Simulation summary

## Au2SnSrZn (I-4m2, tetragonal), Co_Zn, 1 of 5 replaced
PBEsol results
D(E) averaged from about 0.4 eV below to about 0.4 eV above EF: 0.523 states/eV per atom
spin polarization around the Fermi energy: -14.27 %
net spin magnetic moment per cell: 0.952 Bohr magnetons
highest spin moment of any atom: 1.067 Bohr magnetons

## Co8Ir3Rh5 (P3m1, trigonal), Cu_Co (site 8 of 8), Cu doping level: 12.5%
HSE06 results
remark: doubtful: the cell isn't fully relaxed
D(E) averaged from about 0.4 eV below to about 0.4 eV above EF: 0.530 states/eV per atom
spin polarization around the Fermi energy: -17.83 %
net spin magnetic moment per cell: 17.46 Bohr magnetons
highest spin moment of any atom: 2.366 Bohr magnetons

## C11b Cr2Al (I4/mmm), Au substituting for Cr, 1 in 18
r²SCAN results
D(E) averaged from about 0.4 eV below to about 0.4 eV above EF: 0.662 states/eV per atom

## PtY2(001) surface (Pnma, orthorhombic), 8.7-Å-thick slab
r²SCAN results
D(E) averaged from about 0.4 eV below to about 0.4 eV above EF: 0.929 states/eV per atom

## Al8Ni6Zn (R-3, rhombohedral), Cd_Al (11-fold site), 1 of 16 replaced
r²SCAN results
D(E) averaged from about 0.4 eV below to about 0.4 eV above EF: 0.331 states/eV per atom

## ThOsSi3 (I4mm), neutral Os vacancy, 25-atom cell
r²SCAN results
D(E) averaged from about 0.4 eV below to about 0.4 eV above EF: 0.368 states/eV per atom

## MoS8V2W (P-6m2, hexagonal), neutral Mo_V, 36-atom supercell
HSE06+D3(BJ) results
D(E) averaged from about 0.4 eV below to about 0.4 eV above EF: 0.088 states/eV per atom
spin polarization around the Fermi energy: -49.40 %
net spin magnetic moment per cell: 4.979 Bohr magnetons
highest spin moment of any atom: 1.081 Bohr magnetons

## K2NbO6Sn (Fm-3m, cubic), Pb_Sn, 1 of 4 replaced
LDA results
D(E) averaged from about 0.4 eV below to about 0.4 eV above EF: 0.511 states/eV per atom

## Au6CuInSn8 (P-3m1, trigonal)
PBEsol results
remark: doubtful
D(E) averaged from about 0.4 eV below to about 0.4 eV above EF: 0.358 states/eV per atom

## CuMg3Si2Y3 (P-62m, hexagonal), neutral Mg_Si, 27-atom supercell
r2SCAN+SOC results
D(E) averaged from about 0.4 eV below to about 0.4 eV above EF: 0.407 states/eV per atom

## Co2FeMn2Ni7 (P4mm, tetragonal), Li_Mn (next to 12 Ni), 1 of 8 replaced
r²SCAN results
D(E) averaged from about 0.4 eV below to about 0.4 eV above EF: 0.708 states/eV per atom
spin polarization around the Fermi energy: -48.68 %
net spin magnetic moment per cell: 68.92 Bohr magnetons
highest spin moment of any atom: 3.632 Bohr magnetons

## IrY8Zn2 (P-1, triclinic), neutral Y_Zn, 33-atom supercell
BEEF-vdW results
D(E) averaged from about 0.4 eV below to about 0.4 eV above EF: 0.967 states/eV per atom